ordered PtGe<sub>0.5</sub>Si<sub>0.5</sub> (space group Pmma, no. 51), -2% (001) biaxial strain by r²SCAN (remark: doubtful) => energy relative to the unstrained cell 10.03 meV/atom
B2 CoAl (space group Pm-3m), at 5 GPa by GGA-PBE (remark: doubtful) => mean Fermi velocity 3.020 10⁵ m/s
Fe3GaC (space group Pm-3m), no spin by r²SCAN (remark: doubtful: it includes the strain energy of another functional's geometry) => energy relative to the ferromagnetic start 276.2 meV per Fe atom
WC-type NbN, with the lattice vectors of WN by GGA-PBE => density of states within about 0.2 eV of the Fermi level 0.097 states/eV per atom
AsP2 (space group P21/m), on the lattice of SbP2 by PBE+D3(BJ) => mean distance to the nearest neighbour 2.372 Å, mean distance from the As site to its 8 nearest neighbours 2.919 Å
Sr5V2Cr3O14 (space group P1) by r²SCAN => calculated gap between filled and empty bands at the mesh's k-points, which can be wider than the band gap (0 if under 0.1 eV) 0.00 eV
ordered Zr<sub>0.25</sub>Ti<sub>0.75</sub>N (space group Pm-3m, no. 221), +2% [001] uniaxial strain by RPBE => volume 10.7 Å³/atom
AgBiGe<sub>2</sub>P<sub>4</sub> (space group I-4, no. 82), +1% (001) biaxial strain by DFT-LDA => calculated band gap 0.00 eV